First-principles data

Compound, Space group, Case, Functional, Result, lab value
BaMn2O4, P21/m, -, r²SCAN+U, net magnetic moment μ 0.00 μB/atom, -
Hf3Se2, I4/mmm, -, optB86b-vdW, ΔH_f -0.96 eV/atom, -
NbNiSi, Pnma, -, DFT (r2SCAN), ΔH_f -0.76 eV/atom, -
Hf5O2N5 (101), C2/m, -, DFT (r2SCAN), electron work function 3.61 eV, -
LiBa3Zr5Ta3O21, Cmc21, -, DFT (r2SCAN), crystal density 6.25 g/cc; energy above the convex hull of competing phases 42 meV/atom; E_coh per atom 7.05 eV/atom, -
CdBeSe2, Pna21, -, hybrid DFT (HSE06), calculated energy band gap 2.82 eV, -
Ca4Al6O12Te, I-43m, temperature: 300, Boltzmann equation in PBEsol, average fractional linewidth Γ/ω at T = 300 K from the phonon BTE with PBEsol force constants 2.98 %, -
rutile stannic oxide, -, "temperature: 600, doping: 21", scattering in proportion to the density of states in r²SCAN with spin-orbit coupling, thermoelectric power for 10²¹ holes/cm³ at 600 K assuming a relaxation time inversely proportional to the density of states 42.9 μV/K, -
Mg2ZnAs2 (11-20), P3m1, -, DFT (r2SCAN), specific surface energy 0.76 J/m^2, -
Cd4SiSe6, Cc, -, Boltzmann equation in r²SCAN+rVV10, "relative coherence contribution to the lattice thermal conductivity at 300 K (BTE, r2SCAN) 14.44 %; ratio of maximum to minimum directional lattice thermal conductivity at 300 K from the Boltzmann transport equation with the r2SCAN functional 1.26; lowest principal lattice thermal conductivity at 300 K from the phonon Boltzmann equation with r2SCAN force constants 0.85 W m⁻¹ K⁻¹; average phonon linewidth-to-frequency ratio at 300 K from the Boltzmann transport equation with r2SCAN 2.99 %; average κ_L at 300 K (BTE, r2SCAN) 0.97 W m⁻¹ K⁻¹", -
ferroelectric LiTaO3, R3c, -, DFT (r2SCAN), r2SCAN electronic dielectric constant 4.62, "electronic permittivity 4.497 (single crystal, in the basal plane, 300 K, polarized infrared reflectivity)"
KGd2CuSe4, Cmcm, -, DFT (r2SCAN), elastic shear modulus 27 GPa; Young's modulus (Y) 68 GPa, -